DFT results

Crystal; Space group; Method; Lowest optical phonon frequency at Γ (imaginary shown as negative) [cm^-1]; κl,avg (300 K) [W/m-K]; in-plane (⊥ c) lattice thermal conductivity at room temperature [W/m-K]; κL along the c axis at room temperature [W/m-K]; Isotopically pure lattice thermal conductivity κ_pure at room temperature, averaged over x, y and z [W/m-K]
In2GaSb3; P3m1; PET-OMat-S (machine-learned potential); 24.96; 8.326; 8.460; 8.058; 8.375